hafnium telluride (Hf5Te4) (I4/m), Ag(Hf) (13-fold site), 1 out of 15 / N12 (remark: doubtful: it includes the strain energy of another functional's geometry) / ΔE_sub: 2.00 eV